Task: estimate the r2SCAN-D4//ωB97X-D3(BJ) result for the gas-phase W(CH3)F5···Al(CH3)3 adduct formed prior to ligand exchange to W(CH3)2F4 and Al(CH3)2F (spin singlet) (remark: not checked against measurements).
Answer: H_rel (298 K, separated reactants as zero) -33.2 kJ/mol

Q: What does G0W0@ωB97X-D3(BJ)//ωB97X-D3(BJ) give for gaseous W(O)Me2 (name: dimethyloxotungsten) (remark: not checked against measurements; a ground state's spin is unsure)?
A: The binding energy of occupied level 1, counted from the highest, with levels of like energy grouped is 8.2 eV, the binding energy of occupied level 2, counted from the highest, with levels of like energy grouped is 9.0 eV, the binding energy of occupied level 3, counted from the highest, with levels of like energy grouped is 10.0 eV, the binding energy of occupied level 4, counted from the highest, with levels of like energy grouped is 11.3 eV, the binding energy of occupied level 5, counted from the highest, with levels of like energy grouped is 11.6 eV and the binding energy of occupied level 6, counted from the highest, with levels of like energy grouped is 12.7 eV.